Calculated properties

According to r²SCAN-D4//ωB97X-D3(BJ), the gas-phase dissociative ionization e⁻ + YCp2Br → YCpBr + Cp⁺ + 2 e⁻ (remark: not checked against measurements) has a thermochemical onset at 0 K of 12.60 eV. According to LAK on r²SCAN geometries, an O atom (bonded to 4 Zn at 1.89 to 1.98 Å) in indium zinc oxide (amorphous, 1 In per 5 Zn) (sample 3, generated by quenching, no defect introduced) (remark: such values missed their lab check; a learned potential made the glass) has an oxygen-17 quadrupolar coupling C_Q of -1.18 MHz. According to PBEsol on HSE06 geometries, interstitial O (charge 0; 0.5 Å into the amorphous HfO2 from the interface; nearest its centre are O at 0.0 Å, O at 1.5 Å and Hf at 2.1 Å) in a stack of amorphous InGaZnO4 with an amorphous HfO2 overlayer (remark: atoms' shifts narrowly missed their lab check; one small model of the interface) has a defect-induced initial-state O 1s core-level shift for one atom 1.5 Å from the defect center of 2.23 eV, a defect-induced initial-state Hf 4f core-level shift for one atom 2.1 Å from the defect center of -0.11 eV, a defect-induced initial-state Zn 2p core-level shift for one atom 2.2 Å from the defect center of -0.23 eV, a defect-induced initial-state Zn 2p core-level shift for one atom 2.5 Å from the defect center of -0.05 eV, an initial-state O 1s core-level shift (CLS) in binding energy due to the defect for a single atom at 2.7 Å from its centre (lower in value of 2 inequivalent sites there) of -0.10 eV and an initial-state O 1s core-electron binding energy shift (ΔCEBE) induced by the defect on one atom lying 2.7 Å from its centre, the higher in value of 2 classes at that radius of -0.04 eV. At the ωB97X-D3(BJ) level, the transition state of the gas-phase oxidative addition NbCp(CO)3 + CH4 → NbH(CH3)Cp(CO)3 (via the spin-singlet route) shows a r_C–H (breaking bond) of 1.64 Å, a bond order (Mayer) of the C–H bond undergoing cleavage of 0.22, a length of the forming Nb–C bond of 2.39 Å, a Mayer bond order of the forming Nb-C bond of 0.77, a length of the forming Nb–H bond of 1.77 Å and a Mayer bond order of the forming Nb-H bond of 0.49. At the r²SCAN+rVV10 level, a ZrSSe/ZrSe2 stack with the upper layer slid 5/12 of the long diagonal away from AbC CbA stacking, ZrSSe uppermost in S-Zr-Se order from the bottom (sites lettered from the bottom, anions upper-case, strained to a shared lattice, AbC AcB at 1/3) (remark: not checked against measurements) shows an energy referenced to the AbC AcB stacking order of 7.07 meV per unit cell, an interlayer gap Δz between the interfacial atomic planes of 3.162 Å and an electrostatic potential difference (vacuum above minus vacuum below) of -54.9 mV. At the r²SCAN+rVV10 level, the etch step (*O)3Si(OH) + HF(g) + HF(g) → (*O)2SiF(OH) + *OH + HF(g) (HF breaking the Si-O back bond, with a second HF as the proton's relay) on amorphous SiO2 bearing 2.1 trimethylsiloxy groups and 2.1 OH groups per nm² (reaction site: Si, initial bonds to O: 1.60, 1.61, 1.62 and 1.65 Å, bond broken: 1.60 Å, cell area: 1.45 nm²) (remark: this method missed its lab check on barriers; a higher saddle may lie on the way; one patch of a glass that a learned potential made; one site of one small amorphous model) shows an intrinsic activation barrier (referenced to the adsorbed reactants) of 1.43 eV, an energy of the transition state with respect to the infinitely separated reactants of 0.26 eV and a reverse barrier height measured from the adsorbed product state of 0.32 eV. At the RPBE level, Ir diffusion along the Rh(111)/Ti-terminated TiN(111) coincidence interface (periodic interface cell with 16:13 surface cells, 13.9° between the lattices, TiN strain -0.4% × -0.4%) (remark: the same calculation in r2SCAN missed its lab check; an idealized interface) shows an energy of Ir in the substitutional position above its ground-state configuration there of 0.00 eV. At the HISS level, C_i near the interface of nitrided SiO2 with polar-face 4H-SiC (1.8 Å into the amorphous SiO2 from interface 1, the Si face, (0001), of 4H-SiC against nitrided SiO2, bonded to 1 C + 1 H at charge +2, bonded to 1 C + 2 Si at charge -2) (remark: one site in one model; shallow levels aren't counted; its rebonding leaves an atom further out short of a bond; the defect moves or rebonds away from this site) shows a favoured charge state with the Fermi energy at the 4H-SiC VBM of 2 e and a stable defect charge in the n-type limit (E_F = E_CBM) of 4H-SiC of 0.00 e. According to DD-r²SCAN, F on O's site next to a vacancy of O in alpha-Al2O3 (R-3c) (net spin 0 μB at charge +3 and 1 μB at charge +2, in a metastable form at charge +2) (remark: the pair isn't bound at some charges) has a (3+/2+) charge transition level above the VBM of 4.79 eV and a (3+/2+) charge transition level below the CBM of 5.36 eV. At the rev-vdW-DF2//r²SCAN+rVV10 level, the etch step *Ga + *OH + HBr(g) → *Ga-Br + H2O(g) (HBr turning OH into H2O) on GaN(0001), with OH on three in four of the top Ga atoms and H2O on the rest (1.05 nm² cell) (remark: not checked against measurements; a higher saddle may lie on the way; other bonds change too; the polar slab has an unscreened field; the saddle covers only a later part of the step; the saddle may be that of another motion; the surface is metastable, as it has a lower form) shows a transition-state energy relative to the initial state of the path of 0.29 eV and an E_TS − E_separated reactants of -0.50 eV. According to ωB97M-V/SMD//B3LYP-D4, the aqueous cleavage of the Si-Si bond of SiH2(SiH3)-SiH3 (a cluster model of silicon) by OH⁻ (no further explicit waters, etchant at 1 mol/L, associative path) (remark: this method missed its lab check; with so few waters the separated reactants lie too high, so the etchant seems too reactive) has a ΔG_RC relative to isolated reactants (T = 25 °C) of 14.8 kJ mol⁻¹, a G_rel of the 1st TS (forming Si–O bond, 25 °C, zero at separated reactants) of 28.3 kJ mol⁻¹, a ΔG for forming the first intermediate, an adduct, from the separate reactants at 25 °C of -21.3 kJ mol⁻¹, a ΔG of the second intermediate vs. separated reactants (bond broken, new group bound to the center, 25 °C) of -26.2 kJ mol⁻¹, a G(TS3, H transfer) − G(isolated reactants) at 25 °C of -14.3 kJ mol⁻¹ and a relative Gibbs energy of the post-reaction complex (25 °C, separated reactants as zero) of -93.1 kJ mol⁻¹. According to ωB97M-V//ωB97X-D3(BJ), gaseous Y(allyl)3 (name: tris(allyl)yttrium) has a contribution of carbon 2p atomic orbitals to the molecular orbital holding the excess electron in the relaxed anion of 44 %, a contribution of yttrium 4d atomic orbitals to the molecular orbital holding the excess electron in the relaxed anion of 33 %, a contribution of yttrium 5s atomic orbitals to the molecular orbital holding the excess electron in the relaxed anion of 8 %, a residual weight of the relaxed anion's extra-electron orbital after projecting out the occupied free-atom shells of 12 % and a r_rms of the extra electron's orbital in the relaxed anion of 2.4 Å. According to r²SCAN, an O atom (neighbours Ga at 1.87 Å (which has 3 O), Zn at 1.92 Å (4 O), Zn at 2.02 Å (4 O), Zn at 2.17 Å (5 O); 3.15 Å from the defect) at an O vacancy holding one H (charge 0; as H on metal; the missing O was bonded to 2 Ga and 1 Zn; nearest metals Ga at 1.7 Å, Ga at 2.0 Å, Zn at 2.1 Å, Zn at 2.5 Å and Zn at 3.4 Å) in gallium zinc oxide (amorphous, 1 Ga per 2 Zn) (remark: a learned potential made the glass; this form is never the stable one in HSE06) has a s-orbital spin population in the atom's PAW sphere of 0.005 electrons and a p-projected spin density integrated over the atomic PAW sphere of 0.042 electrons. According to LAK on r²SCAN geometries, an In atom (neighbours O at 2.10, 2.12, 2.15, 2.29 and 2.58 Å; H at 1.99 Å; nearest metal In at 3.25 Å; 1.99 Å from the defect) at interstitial H (charge -1; as H on metal; nearest metals In at 2.0 Å, In at 2.1 Å, In at 2.8 Å, In at 3.0 Å and Zn at 3.0 Å) in indium zinc oxide (amorphous, 2 In per 1 Zn) (remark: such values missed their lab check, which had only other elements; a learned potential made the glass; usually not the lowest form at this charge; includes a lasting rearrangement of the glass) has a C_Q (e²qQ/h) of ¹¹⁵In of 234 MHz and a quadrupole asymmetry parameter η of 0.47. According to TASK, the N_O defect near the Al2O3-on-GaN(0001) interface (0.8 Å into amorphous Al2O3 from interface 1, Ga face (0001) of GaN against Al2O3, site bonded to 2 Al + 1 Ga) (remark: one site in one model; the same calculation in HSE06 missed its lab check) has a thermodynamic charge transition level ε(+1/0) referenced to the GaN valence band maximum of 0.20 eV and a thermodynamic charge transition level ε(0/-1) referenced to the GaN valence band maximum of 0.64 eV. At the DD-r²SCAN + one-dimensional multiphonon theory with HSE06 coupling level, the Hf_In–V_Ga center in monoclinic Ga1 In1 O4 Zn1 (P2/m) (ordered cation arrangement, In site with 6 O at 2.19 Å on average, magnetization 0 μB in charge state +2, 1 μB in charge state +1, metastable geometry in both charge states +2 and +1) (remark: the same atoms are lower as another defect; the spin is unsure; may be a broken-symmetry spin state; the carrier changes its orbital on the way; from an extrapolated curve; such values missed their lab check badly, and real capture can be far faster) shows a direct non-radiative multiphonon capture cross-section for holes at 300 K, defect initially in charge state +1 of 2e-18 cm². According to r²SCAN+rVV10, Hf(NEtMe)4 adsorbed on Si(111), with one Cl on each top Si atom (coverage 0.65 per nm², intact) (remark: not checked against measurements; the gap nearly closes, so it's sensitive to the cell and method) has an adsorption energy, defined as E(adsorbate/surface) − E(surface) − E(free adsorbate) of -0.67 eV. At the RPBE ΔSCF on r²SCAN+rVV10 geometries level, an N atom (bonded to 2 C and W) of intact adsorbed W(NtBu)2(NMe2)2 on pristine ruthenium (0001) substrate (adsorption density 0.63 nm⁻²) (remark: not checked against measurements; partly dissociated, with a bond stretched by over 18%; at best metastable, as a reacted form is lower) shows a core-level N 1s binding-energy shift (relative to N bonded to 2 C and W in gaseous W(NtBu)2(NMe2)2, after adding the adsorbate-free surface's work function) of -0.29 eV. According to harmonic transition-state theory on RPBE//rev-vdW-DF2, PtF* + H* -> Pt* + HF* on platinum(111) (remark: the saddle is only one stage's, and another may be higher; DFT didn't follow the whole path) has a log10 of the forward reaction rate per site in s⁻¹ at unit coverages and 200 °C of 5.8, a log10 of the forward reaction rate per site in s⁻¹ at unit coverages and 300 °C of 6.9, a log10 of the forward reaction rate per site in s⁻¹ at unit coverages and 400 °C of 7.7 and a log10 of the site-normalized backward rate constant in s⁻¹ at unit coverages, 300 °C of 8.7. At the LAK on r²SCAN geometries level, hexagonal AlN (P63mc) with Y substituting for 2.78% of the Al atoms (1.3×10²¹ cm⁻³) (without spin-orbit coupling, periodic arrangement of neutral dopant atoms, undoped bulk r2SCAN cell dimensions) (remark: not checked against measurements) shows a number of itinerant carriers in the host bands per dopant of 0.00. According to HSE, the Co_i defect in t-HfO2 (remark: a lower state may be missing; this method missed its lab check on levels) has a zero-phonon line (ZPL) for hole capture at q = +1 of 3.30 eV, a reorganisation energy λ for hole capture by a centre of charge +1 of 1.08 eV, a mean phonon energy E_ph for capture of a hole by the +1 charge state of 57 meV, a lower bound on the electron–phonon coupling strength (Huang–Rhys S) for hole capture at defect charge +1 of 18.9, a classical hole capture barrier (q = +1) of 1.13 eV and an emission peak energy for radiative hole capture in charge state +1 of 2.22 eV. According to r²SCAN+rVV10//rev-vdW-DF2, the reaction AlH2(acac)* → AlH(acac)* + H* on Al-terminated NiAl(100) (acac: acetylacetonate) (remark: the same calculation in rev-vdW-DF2 missed its lab check) has an E_TS − E(gas-phase reactant) of -3.64 eV. At the RPBE//rev-vdW-DF2 level, the reaction Co(tmeda)Cl2* → Co(CH3N(CH3)CH2CHN(CH3)CH3)Cl2* + H* on Si-terminated CoSi2(111) precovered with 16.1 Si per nm² (1.49 nm² cell, tmeda: tetramethylethylenediamine) (remark: only an estimate, as no saddle converged; a reactant or product has no intact minimum) shows an E_TS − E(gas-phase reactant) of 0.87 eV. According to HSE06 ΔSCF on r²SCAN+rVV10 geometries, a Si atom (bonded to 3 C and N) of intact adsorbed SiMe3(NMe2) on AlN(0001) with 3/4 ML of F (1 ML = one per top-layer Al atom) (adsorption density 1.00 nm⁻²) (remark: not checked against measurements; the slab has an unscreened polarization field; a bond of the surface opens) has a ΔBE(Si 2p3/2) vs. Si bonded to N and 3 C in Me3SiNMe2(g) of 1.02 eV. At the HSE level, near-interface O interstitial in the o-Hf0.5Zr0.5O2(100)/a-SiO2 stack (0.4 Å into the orthorhombic Hf0.5Zr0.5O2 from interface 2, bonded to 1 Hf + 1 Si + 1 Zr at charge +2, bonded to 1 Hf + 1 Si + 1 Zr at charge -2) (remark: one site in one model; a metastable level; the defect moves or rebonds away from this site; this method missed its lab check) shows a Fermi level above the amorphous SiO2 VBM at which charge states -1 and -2 have equal formation energy of 1.92 eV and a trap level (-1/-2) below E_C of a-SiO2 of 5.55 eV. At the RPBE//rev-vdW-DF2 level, the reaction ZrCpCl3* → Zr(cyclo[CCHCHCHCH])Cl3* + H* on Al-terminated D023-ZrAl3(110) (remark: this method puts whole depositions too far uphill) shows a Δ_rE for separately adsorbed species of -0.05 eV. At the r²SCAN level, Sn in solid solution in cubic Al2 Au1 (Fm-3m) (element-rich limits at μ_i = μ_i(pure element) or where a vacancy formation energy reaches zero, other compounds neglected) (remark: this method missed its lab check) shows an activation energy for Al-vacancy-mediated diffusion at equilibrium under Au-rich conditions, referenced to the most stable site of 1.97 eV and an activation energy for Al-vacancy-mediated diffusion at equilibrium under Al-rich conditions, referenced to the most stable site of 3.04 eV. At the LAK on r²SCAN geometries level, a Ga atom (bonded to 4 O; to 5 O without the defect; 2.02 Å from the defect) at an O vacancy (charge 0; the missing O was bonded to 3 Ga; nearest metals Ga at 1.4 Å, Ga at 1.6 Å, Ga at 2.0 Å, Ga at 2.8 Å and Zn at 3.1 Å) in amorphous Ga-Zn oxide (Ga:Zn = 5:1) (remark: such values missed their lab check; a learned potential made the glass) shows a C_Q(⁷¹Ga) of 15.8 MHz. According to HSE06 on r²SCAN geometries, an O atom (bonded to 1 In and 2 Ga; 2.32 Å from the defect) at an O vacancy with one H 3.6 Å away (charge -1; as H on metal; the missing O was bonded to 1 In and 2 Ga; the metals nearest to the vacant site are In at 1.5 Å, Ga at 1.7 Å, In at 2.5 Å, Ga at 3.0 Å and Ga at 3.3 Å) in indium gallium oxide (amorphous, 1 In per 2 Ga) (remark: such values missed their lab check; a learned potential made the glass; metals trap two of the electrons, and in HSE06 such forms are almost never as stable as charge +1) has an oxygen-17 quadrupolar coupling C_Q of 3.99 MHz. At the HSE06 on r²SCAN geometries level, an O atom (bonded to 1 In and 2 Ga; 2.45 Å from the defect) at an O vacancy (charge +2; the missing O was bonded to 1 In and 2 Ga; nearest metals Ga at 2.1 Å, Ga at 2.3 Å, In at 2.4 Å, Ga at 3.1 Å and Ga at 3.2 Å) in indium gallium oxide (amorphous, 1 In per 5 Ga) (remark: such values missed their lab check; a learned potential made the glass; includes a lasting rearrangement of the glass) shows an oxygen-17 quadrupolar coupling C_Q of 6.43 MHz. According to B2GP-PLYP-D3(BJ)//ωB97X-D3(BJ), the gas-phase dissociative electron attachment e⁻ + CoEt(CO)4 → Co(CO)4⁻ + C2H5 (remark: not checked against measurements; the double hybrid and the other functionals disagree) has a thermochemical onset at 0 K of -3.44 eV. According to r²SCAN+rVV10, a wurtzite-type Al0.67Sc0.33N(0001) capacitor with Ti-terminated TiN(111) electrodes at zero bias (8 cation planes thick, ordered alloy with zigzag chains of the rarer cation, rock-salt TiN strained to fit the film, single domain, with Y in place of all the outermost cations at its top interface, polarized away from the top interface) (remark: not checked against measurements; the electrode is strained by up to 5.6%; carriers spilled into the film in r2SCAN+rVV10, so barriers and fields reflect a pinned band edge, not the interface) has a P_⊥(mid-film)/P_⊥(bulk) of 111 %.